Simulation summary

With r²SCAN, we obtain for HfCoSi [Pnma] an average DOS within approximately ±0.4 eV of the Fermi level of 0.642 states/eV per atom.
Calculations on a substitutional arsenic impurity at the antimony site in Sc₄Ge₂Sb [I4̄2d] (1 of 4 replaced) with r²SCAN yield an average DOS within approximately ±0.4 eV of the Fermi level of 0.731 states/eV per atom.
With HSE06, we obtain for a substitutional nitrogen impurity at the oxygen site (next to 2 Ti) in Sr₃ScTi₂O₉ [P3̄m1] (1 of 18 replaced) (remark: doubtful: the cell isn't fully relaxed) an average DOS within approximately ±0.4 eV of the Fermi level of 0.093 states/eV per atom.
Calculations on a substitutional indium impurity at the tin site (site 1 of 2) in Ta₂Sn₃Se₁₀ [P1̄] (1 of 6 replaced) with BEEF-vdW yield an average DOS within approximately ±0.4 eV of the Fermi level of 0.299 states/eV per atom.